Calculated properties

EuKSiS₄ in P2₁/m, No. 11, Ga replacing Si (Ga(Si)), 1 in 4; HSE06 (remark: doubtful: it includes the strain energy of another functional's geometry); substitution energy E_sub: 1.05 eV
La2Pd6B in R-3m, C substituting for B, 1 in 4; PET-OMat-S (machine-learned potential); substitution energy E_sub: 2.10 eV
BiCuBa in P6̄m2, No. 187, Cd replacing Cu (Cd(Cu)), 1 in 8; mBEEF (remark: doubtful: it includes the strain energy of another functional's geometry); substitution energy E_sub: 0.17 eV
AlNi₂Hf₂Sb in Fdd2, No. 43, Nb replacing Hf (Nb(Hf)), 1 in 8; HSE06 (remark: doubtful: it includes the strain energy of another functional's geometry); substitution energy E_sub: 1.19 eV